1. TlHF₂ [R3̄m, #166]: RPA@r2SCAN (remark: doubtful: it includes the strain energy of another functional's geometry) formation enthalpy -1.71 eV per atom
2. yttrium cobalt gold oxide (Y₂CoAuO₆) [R3̄, #148]: HSE (remark: doubtful) calculated energy band gap 1.66 eV
3. Au2CdSnS4 [I-42m]: GGA-PBEsol volume per atom 23.6 Å^3/atom
4. Y₂ReRu₂ intermetallic [Immm, #71]: GGA-PBEsol DOS near E_F (about ±0.2 eV) 0.668 states/eV per atom, shear modulus (VRH average) 45.16 GPa, Young's modulus (Voigt–Reuss–Hill average) 123.3 GPa, Poisson's ratio from the Hill-averaged bulk and shear moduli 0.365, v_L (polycrystal) 4.715 km/s, S-wave velocity of the polycrystalline material 2.173 km/s